Computed values

## low-density amorphous InGaZnO<sub>4</sub> (4.75 g/cm³), Ga atom (bonded to 4 O; 3.43 Å from the defect) at interstitial H (charge -1; as H on metal; nearest metals Ga at 1.5 Å, In at 3.0 Å, Ga at 3.2 Å, Ga at 3.4 Å and Ga at 3.5 Å)
r²SCAN results
remark: not checked against measurements; a learned potential made the glass; usually not the lowest form at this charge; without the cell's charged background, about 0.2 eV higher per unit of positive charge; with the core hole its sign may differ
initial-state chemical shift of the Ga 1s binding energy from its mean in the defect-free film: -0.29 eV
initial-state contribution to the Ga 1s binding energy shift, referenced to the same atom with no defect present: -0.11 eV